Q: What does PBEsol give for a free-standing 2D crystal of CdNi2Br6 (uniaxial strain of -2% in the sheet plane, transverse to the shortest primitive vector)?
A: The VBM depth below vacuum is 6.03 eV.

Task: estimate the PBEsol result for a free-standing 2D crystal of SnO (+1% in-plane biaxial strain).
Answer: VBM depth below vacuum 5.45 eV

Q: What does HSEsol give for a sheet of ScTeCl (+1% uniaxial strain along a shortest lattice vector)?
A: The VBM depth below vacuum is 7.60 eV.

Q: What does PBE give for a free-standing 2D crystal of TaNbSe2S2I4 (uniaxial strain of +0.75% in the sheet plane, transverse to the shortest primitive vector)?
A: The VBM depth below vacuum is 5.03 eV.

Q: What does r²SCAN give for a free-standing 2D crystal of Bi2GaSbTe6 (remark: doubtful)?
A: The VBM depth below vacuum is 5.25 eV.

Q: What does rSCAN give for a free-standing 2D crystal of BiSbS3 (at the lattice parameters of BiSbSe3) (remark: doubtful)?
A: The VBM depth below vacuum is 6.57 eV.

Task: estimate the PBEsol result for a free-standing 2D crystal of WMoS4.
Answer: VBM depth below vacuum 5.67 eV

Task: estimate the r²SCAN result for a free-standing 2D crystal of WMoS2Se2 (+2.25% in-plane biaxial strain).
Answer: VBM depth below vacuum 5.61 eV

Task: estimate the LDA result for a free-standing 2D crystal of WMoTe4 (+0.8% in-plane biaxial strain).
Answer: VBM depth below vacuum 5.08 eV

Q: What does PBE+D3 give for a sheet of InGaSe2?
A: The VBM depth below vacuum is 5.86 eV.

Q: What does PBEsol give for a free-standing 2D crystal of Hf3ZrSe8 (uniaxially strained by +6% along a shortest lattice vector)?
A: The VBM depth below vacuum is 5.65 eV.

Q: What does PBEsol give for a free-standing 2D crystal of Sn2SSe?
A: The VBM depth below vacuum is 4.34 eV.

Q: What does optB88-vdW give for a sheet of GeSb2SeTe3 (+2% biaxial strain in its plane) (remark: doubtful)?
A: The VBM depth below vacuum is 4.89 eV.

Task: estimate the HSE06 result for a free-standing 2D crystal of In2TeSe (uniaxial strain of -2% in the sheet plane, transverse to the shortest primitive vector) (remark: doubtful).
Answer: VBM depth below vacuum 5.59 eV

Task: estimate the r²SCAN+rVV10 result for a free-standing 2D crystal of WSe2 (+1% in-plane biaxial strain).
Answer: VBM depth below vacuum 5.39 eV

Q: What does SCAN give for a sheet of Hf2TiS3Se3 (on the lattice of Hf2ZrS3Se3)?
A: The VBM depth below vacuum is 6.10 eV.

Q: What does PBEsol give for a free-standing 2D crystal of SnSiS2Se2 (remark: doubtful)?
A: The VBM depth below vacuum is 5.64 eV.

Task: estimate the HSE06@PBE result for a free-standing 2D crystal of Hf3S5Te (+6% in-plane biaxial strain) (remark: doubtful).
Answer: VBM depth below vacuum 6.76 eV

Task: estimate the PBEsol result for a free-standing 2D crystal of CdCl2.
Answer: VBM depth below vacuum 7.92 eV

Task: estimate the LDA result for a free-standing 2D crystal of SnSb2Se2Te2 (remark: doubtful).
Answer: VBM depth below vacuum 4.84 eV

Task: estimate the PBEsol result for a free-standing 2D crystal of Mg2PbBr6.
Answer: VBM depth below vacuum 6.76 eV

Task: estimate the r²SCAN result for a sheet of CoNiO4.
Answer: VBM depth below vacuum 8.19 eV

Task: estimate the PBE result for a free-standing 2D crystal of InGaS2 (at the lattice parameters of InGaSe2) (remark: doubtful).
Answer: VBM depth below vacuum 6.08 eV

Q: What does HSE06@PBE give for a free-standing 2D crystal of SnS2 (+0.75% in-plane biaxial strain)?
A: The VBM depth below vacuum is 7.43 eV.

Q: What does LDA give for a free-standing 2D crystal of Pb2Si4As3P3 (at the lattice parameters of Si4Ge2As3P3) (remark: doubtful)?
A: The VBM depth below vacuum is 5.02 eV.

Q: What does PBE give for a free-standing 2D crystal of WMoSSe3 (remark: doubtful)?
A: The VBM depth below vacuum is 5.13 eV.

Q: What does r²SCAN give for a free-standing 2D crystal of InS (+1.5% in-plane biaxial strain)?
A: The VBM depth below vacuum is 6.57 eV.

Q: What does PBEsol give for a free-standing 2D crystal of SnZnSe2 (at the lattice parameters of SnZnS2) (remark: doubtful)?
A: The VBM depth below vacuum is 4.60 eV.

Task: estimate the LDA result for a free-standing 2D crystal of SnBiSbTe4 (uniaxial strain of +3% in the sheet plane, transverse to the shortest primitive vector).
Answer: VBM depth below vacuum 5.32 eV

Task: estimate the PBEsol+D3 result for a sheet of AgBP2S6 (-0.75% biaxial strain in its plane) (remark: doubtful: it relaxed to a cell whose proportions differ from the given one's by over 8%).
Answer: VBM depth below vacuum 5.34 eV

Q: What does PBE give for a sheet of Sn2GeS5Se (remark: doubtful)?
A: The VBM depth below vacuum is 6.58 eV.

Task: estimate the PBEsol result for a free-standing 2D crystal of PbTe.
Answer: VBM depth below vacuum 4.48 eV